Simulation summary

Q: What does r²SCAN give for Co$_{12}$Ni$_9$Te$_4$ (#63)?
A: The total magnetic moment per atom is 1.10 Bohr magnetons per atom.

Task: estimate the r²SCAN result for Li2Zr2O3 (R-3m).
Answer: total magnetic moment per atom 0.00 Bohr magnetons per atom

Q: What does PBEsol give for Be$_2$Pt$_3$Th (#191)?
A: The total magnetic moment per atom is 0.00 Bohr magnetons per atom.

Q: What does r²SCAN give for Ir$_5$Pt$_2$ (#166)?
A: The total magnetic moment per atom is 0.00 Bohr magnetons per atom.

Q: What does r²SCAN give for AlCa (#62)?
A: The total magnetic moment per atom is 0.00 Bohr magnetons per atom.

Q: What does r²SCAN give for Cu$_7$P$_4$Ta (#215)?
A: The total magnetic moment per atom is 0.00 Bohr magnetons per atom.

Q: What does HSE06 give for Al$_3$CaO$_7$Sc (#4)?
A: The total magnetic moment per atom is 0.00 Bohr magnetons per atom.

Task: estimate the r²SCAN result for alpha-O$_2$Se.
Answer: total magnetic moment per atom 0.00 Bohr magnetons per atom

Q: What does HSE06 give for Sc2(CO3)3 (R-3c)?
A: The total magnetic moment per atom is 0.00 Bohr magnetons per atom.

Q: What does r²SCAN give for Ag$_7$CrO$_{12}$ (#216)?
A: The total magnetic moment per atom is 0.00 Bohr magnetons per atom.

Q: What does r²SCAN give for BNi$_3$ (#62)?
A: The total magnetic moment per atom is 0.00 Bohr magnetons per atom.

Task: estimate the rev-vdW-DF2 result for CaTe$_2$Tl$_2$ (#166).
Answer: total magnetic moment per atom 0.00 Bohr magnetons per atom

Q: What does r2SCAN+rVV10 give for Ag$_2$Cd$_2$Hg$_4$In$_2$S$_9$Te (#5)?
A: The total magnetic moment per atom is 0.00 Bohr magnetons per atom.

Q: What does r²SCAN give for AlGeSi$_8$Ti$_5$ (#2)?
A: The total magnetic moment per atom is 0.00 Bohr magnetons per atom.

Task: estimate the r2SCAN+U+rVV10 result for FeHO$_8$S$_2$ (#1).
Answer: total magnetic moment per atom 0.00 Bohr magnetons per atom

Task: estimate the r²SCAN result for pseudocubic P$_4$Si$_3$ (#215).
Answer: total magnetic moment per atom 0.00 Bohr magnetons per atom

Task: estimate the r²SCAN result for Be$_2$NiPt (#123).
Answer: total magnetic moment per atom 0.00 Bohr magnetons per atom

Q: What does r2SCAN+rVV10 give for PbLaBi10OSe8 (Cm)?
A: The total magnetic moment per atom is 0.00 Bohr magnetons per atom.

Q: What does r2SCAN+rVV10 give for Cd14TiTe16 (P-421m)?
A: The total magnetic moment per atom is 0.00 Bohr magnetons per atom.

Task: estimate the r2SCAN+rVV10 result for Li$_{31}$ZnO(CN$_2$)$_{15}$(OH) (#8).
Answer: total magnetic moment per atom 0.00 Bohr magnetons per atom

Q: What does PBEsol give for O$_3$Ti$_7$ (#173)?
A: The total magnetic moment per atom is 0.00 Bohr magnetons per atom.

Task: estimate the HSEsol result for Ag$_7$As$_{16}$CuIn$_{24}$Se$_{16}$ (#111).
Answer: total magnetic moment per atom 0.00 Bohr magnetons per atom

Q: What does r²SCAN give for Ga$_6$O$_{14}$Pb$_5$ (#36)?
A: The total magnetic moment per atom is 0.00 Bohr magnetons per atom.

Q: What does r2SCAN+rVV10 give for BaGeLa$_2$Se$_2$ (#51)?
A: The total magnetic moment per atom is 0.00 Bohr magnetons per atom.

Q: What does r2SCAN+rVV10 give for Ag$_2$SeSnTe$_2$ (#36)?
A: The total magnetic moment per atom is 0.00 Bohr magnetons per atom.

Task: estimate the r2SCAN+U+rVV10 result for CuO$_3$Si (#83).
Answer: total magnetic moment per atom 0.00 Bohr magnetons per atom

Task: estimate the r²SCAN result for Ca$_2$H$_2$O$_2$PtS$_2$ (#12).
Answer: total magnetic moment per atom 0.00 Bohr magnetons per atom

Q: What does r²SCAN give for BaCs$_2$F$_4$ (#139)?
A: The total magnetic moment per atom is 0.00 Bohr magnetons per atom.

Task: estimate the HSE06 result for LaYCu2O2Se2 (Pmma).
Answer: total magnetic moment per atom 0.00 Bohr magnetons per atom

Task: estimate the r²SCAN result for Cu$_2$Fe$_{13}$Si$_4$ (#166).
Answer: total magnetic moment per atom 1.60 Bohr magnetons per atom

Q: What does r²SCAN give for O$_5$SiSr$_3$ (#140)?
A: The total magnetic moment per atom is 0.00 Bohr magnetons per atom.

Task: estimate the HSE06+D3 result for F$_4$Ge$_7$Se$_{12}$ (#82).
Answer: total magnetic moment per atom 0.00 Bohr magnetons per atom